Calculated properties

freestanding Hf<sub>0.5</sub>Zr<sub>0.5</sub>O<sub>2</sub> membrane with (101) faces and 8 cation layers, derived from the polar oIII polymorph (Pca2_1), P<sub>s</sub> along c, interleaved Hf and Zr atomic layers, each surface carrying 3 H<sub>2</sub>O and the positive one donating 1 H⁺ to the negative one, counts per 37 Å² cell by r2SCAN+rVV10 (remark: not checked against measurements) -> surface energy (mean of both faces, relative to the crystal and free H2O at 0 K) -0.10 J/m2, energy relative to the bulk monoclinic (P21/c) phase and free H2O at 0 K 10.3 meV per cation
a free-standing (001) film of 4 cation layers cut from antipolar orthorhombic (Pbca) HfO2, indexed on a 10.0 × 5.2 × 5.0 Å cell, bare by r2SCAN on r2SCAN+rVV10 geometries (remark: not checked against measurements; it may have no barrier to the lower form; only metastable) -> surface energy (mean of both faces) 1.92 J/m2, energy relative to the bulk monoclinic (P21/c) phase 823.4 meV per cation, magnitude of the difference between its faces' vacuum levels 0.00 eV
Pbcn ZrO<sub>2</sub> (010) slab in vacuum (8 cation layers), indexed with a = 5.0 Å, b = 5.6 Å, c = 5.2 Å, no adsorbates by r2SCAN+rVV10 (remark: not checked against measurements; the Pbcn crystal isn't quite a minimum; it may have no barrier to the lower form; only metastable) -> surface energy (mean of both faces) 2.83 J/m2, energy relative to the bulk monoclinic (P21/c) phase 718.1 meV per cation, energy above the lowest structure found for this film 314 meV per cation
free-standing (10-11) La<sub>2</sub>O<sub>3</sub> slab (hexagonal, P-3m1) comprising 6 cation layers, indexing cell 3.9 × 3.9 × 6.1 Å, surface cell 2×1, H<sub>2</sub>O coverage per face: 5 per 55 Å² by LDA on r2SCAN+rVV10 geometries (remark: the same calculation in r2SCAN+rVV10 missed its lab check) -> surface energy (mean of both faces, relative to the crystal and free H2O at 0 K) -1.16 J/m2, energy change from the bare film (per H2O taken up, negative if favorable) -1.692 eV